Simulation summary

Pt4SiGe3 [Pm] / GGA-PBEsol / lattice parameter a 5.709 angstrom / unit cell dimension b 3.670 angstrom / lattice parameter c 6.058 angstrom
Mg₃Sr₃N₄ [#10], neutral Mg vacancy (10-fold site), 30-atom cell, from the pure elements / GGA-PBE / E_form 3.5 eV
GeSiO₄(100) [#113], 8.7 Å film / GGA-PBE / electron affinity 5.6 eV
Bi₂GaIn(001) [#115], 4.8 Å film / PBE+D3(BJ) (remark: doubtful: it includes the strain energy of another functional's geometry) / surface energy 0.5 J m-2